First-principles data

Within DD-PBE0 + transition-state theory with r²SCAN prefactors, interstitial H in amorphous In2O3 (in cells of 150 atoms) (150-atom sample no. 3) (remark: a learned potential made the glass; the activation energy is too high, to judge by measurements on In-Ga-Zn oxides) is found to have a log10 of the defect's diffusivity in cm²/s (charge +1, at 100 °C) of -17.6, a log10 of the defect's diffusivity in cm²/s (charge +1, at 200 °C) of -14.4, a log10 of the defect's diffusivity in cm²/s (charge +1, at 300 °C) of -12.4 and a log10 of the defect's diffusivity in cm²/s (charge +1, at 400 °C) of -11.0.